{"formula": "surface step Rh(CH2CHCH2)(CO)2* + O* → Rh(CH2CHCH)(CO)2* + OH* on the (111) face of rhodium", "xc": "rev-vdW-DF2", "C-H bond length in the transition state (breaking bond) [Å]": 1.39, "H–O distance in the transition state, forming bond [Å]": 1.24, "rigid-slab imaginary frequency at the first-order saddle point, given as a positive number [cm⁻¹]": 1439, "net atomic Bader charges summed over the adsorbate in the transition state [e]": -0.97, "E_ZPE(TS) − E_ZPE(IS) [eV]": -0.21}
{"formula": "CH2CH2CH2C(a) → CHCH2CH2C(a) + H(a) on the Ru(0001) facet", "xc": "rev-vdW-DF2", "C-H bond length in the transition state (breaking bond) [Å]": 1.58, "rigid-slab imaginary frequency at the first-order saddle point, given as a positive number [cm⁻¹]": 775, "net atomic Bader charges summed over the adsorbate in the transition state [e]": -0.74, "E_ZPE(TS) − E_ZPE(IS) [eV]": -0.15}
{"formula": "CCHCHC(O)CHC(a) → CCHC(O)CHCC(a) + H(a) on the Mo(110) facet", "xc": "rev-vdW-DF2", "C-H bond length in the transition state (breaking bond) [Å]": 1.53, "rigid-slab imaginary frequency at the first-order saddle point, given as a positive number [cm⁻¹]": 968, "net atomic Bader charges summed over the adsorbate in the transition state [e]": -2.81, "E_ZPE(TS) − E_ZPE(IS) [eV]": -0.16}
{"formula": "reaction cod* → cyclo[CCH2CH2CHCHCH2CH2CH]* + H* on Ir(211)", "case": "cod: 1,5-cyclooctadiene", "xc": "rev-vdW-DF2", "C-H bond length in the transition state (breaking bond) [Å]": 1.49, "rigid-slab imaginary frequency at the first-order saddle point, given as a positive number [cm⁻¹]": 648, "net atomic Bader charges summed over the adsorbate in the transition state [e]": -0.20, "E_ZPE(TS) − E_ZPE(IS) [eV]": -0.17}